NH₄V(NH₃)O(PO₄) (P2₁), (101̄)-oriented surface, HO-terminated, with N beneath, from the bulk band edges
functional: r2SCAN+U+rVV10
electron affinity: 3.02 eV

BaTe₂O₆ (Cmcm), S at the O position (S_O), 4c site (0, 0.73, 0.25)
functional: HSE06
trap level E_t − E_v (0/2+): 1.12 eV
trap depth E_c − E_t (0/2+): 2.21 eV

HgP₂ (Pna2₁), (100)-oriented surface, Hg-terminated, with P beneath
functional: r2SCAN
surface formation energy: 0.38 J/m^2

InAsS₃ (Cmc2₁), As vacancy (V_As), defect formation energy minimized over growth conditions
functional: r2SCAN+rVV10 with HSE06 band edges
remark: further charges may be stable
defect formation energy at mid-gap: 0.42 eV

ScInS₂ (R3̄m), antisite In on the S sublattice (In_S)
functional: HSE06
remark: further charges may be stable
trap level E_t − E_v (1+/3+): 0.45 eV
trap depth E_c − E_t (1+/3+): 0.38 eV
trap level E_t − E_v (1−/1+): 0.46 eV
trap depth E_c − E_t (1−/1+): 0.37 eV
trap level E_t − E_v (3−/1−): 0.78 eV
trap depth E_c − E_t (3−/1−): 0.05 eV

beryllium monoxide (BeO) (P6₃mc), Cᵢ migration, wurtzite, doubly negative
functional: r2SCAN
three-dimensional migration energy: 1.59 eV

monoclinic gallium sesquioxide, Zn at the Ga position (Zn_Ga)
functional: r2SCAN
trap level E_t − E_v (0/1+): -0.02 eV
trap level E_t − E_v (1−/0): 0.40 eV
measured: Ga2O3 (β, C2/m): defect level above the valence band 0.79 eV (film, for Zn, deep acceptor, Zn on Ga site, Mg-Zn co-doped, optical absorption)

CaSi(BO3)2 (R-3), B vacancy, in the growth that favours it most
functional: r2SCAN with HSE06 band edges
E_form at the VBM (q = -3): 15.60 eV

GeS₁.₇₉₂Se₀.₂₀₈ (Fdd2), random mixed crystal
functional: r2SCAN+rVV10
E_f: -0.38 eV atom⁻¹

C10H10O5Pb (P-1)
functional: HSE06
calculated band gap of the monolayer: 5.04 eV

low cordierite Mg₂Al₄Si₅O₁₈, Be at the Al position (Be_Al), 8k position, fractional coordinates 0.25, 0.25, 0.25, growth optimized for forming this defect
functional: r2SCAN with HSE06 band edges
remark: further charges may be stable
defect formation energy at mid-gap: 0.33 eV

Ga₇AlO₁₂ (P1̄), Al vacancy (V_Al), defect formation energy minimized over growth conditions
functional: r2SCAN with HSE06 band edges
defect formation energy at mid-gap: 5.47 eV

CH₅MnO₄P (Pnma)
functional: HSE06
calculated band gap of the monolayer: 4.88 eV

YPdAu2 (Pmmn), (010) surface, ending in half a plane of Au over YPd
functional: r2SCAN
mean in-plane tensile surface stress: 2.5 N/m

PtF4 (Fdd2), Tm on Pt's site
functional: r2SCAN with HSE06 band edges
remark: further charges may be stable
ZPL position for electron capture by a center of charge 0: 1.99 eV
relaxation energy E_rel (electron capture, initial charge 0): 0.82 eV
average phonon energy ⟨ħω⟩ for electron trapping at a defect of charge 0: 33 meV
HR factor S, lower limit (e⁻ capture, charge state 0): 25.0
configuration-coordinate crossing-point barrier for electron capture by the 0 charge state: 0.41 eV
E_em (radiative e⁻ capture, initial charge 0): 1.16 eV

Ba10(PO4)6S (P-3), (0001) surface, ending in Ba over 3 O
functional: r2SCAN
mean in-plane tensile surface stress: 0.3 N/m

Ta2O5 (Cm), O vacancy, site 2a at 0.32 0 0.16, in the growth that favours it most
functional: r2SCAN with HSE06 band edges
remark: further charges may be stable
E_form at the VBM (q = +2): -5.15 eV
E_form at the VBM (q = 0): 2.49 eV

hafnium titanate (HfTiO₄) (I4₁/a), (112)-oriented surface, O-terminated, with 2 O beneath
functional: r2SCAN
outward relaxation of surface O atoms relative to the slab center: -0.52 Å

MgB9N (R-3m), (10-11) surface, ending in 3 B over B
functional: r2SCAN
E_vac − E_F: 4.84 eV

CaMg3(CO3)4 (R32), Li on Ca's site
functional: r2SCAN with HSE06 band edges
remark: further charges may be stable
trap level E_t − E_v (1−/0): 1.78 eV
trap depth E_c − E_t (1−/0): 5.26 eV

Cd₃ZnTe₄ (I4̄2m)
functional: r2SCAN+rVV10 with HSE06 band edges
p-type pinning level above the valence band edge: -0.35 eV
n-type pinning energy below the conduction band minimum: -0.10 eV

Cu2ZnSiSe3.583S0.417 (Pmn21), random alloy
functional: HSE06
calculated band gap E_g: 1.77 eV

Ba₂MgHfSe₅ (Cmc2₁), (100)-oriented surface, Ba₂MgHfSe₅-terminated, with Ba₂MgHfSe₅ beneath
functional: r2SCAN+rVV10
filled surface-state position with respect to the VB maximum: 0.33 eV
mean in-plane tensile surface stress: 0.2 N/m

beta-dibarium titanate, K at the Ba position (K_Ba), Wyckoff 4e, x = 0.31, y = 0.16, z = 0.07
functional: r2SCAN with HSE06 band edges
trap level E_t − E_v (1−/0): 1.10 eV
trap depth E_c − E_t (1−/0): 4.64 eV